Calculated properties

Lu4MgHgS8 (F-43m) by SevenNet-l3i5 (machine-learned potential) => formation energy -1.71 eV per atom
Na5Li3HfO6 (R3, #146) by WC (remark: doubtful: it includes the strain energy of another functional's geometry) => formation energy -1.94 eV per atom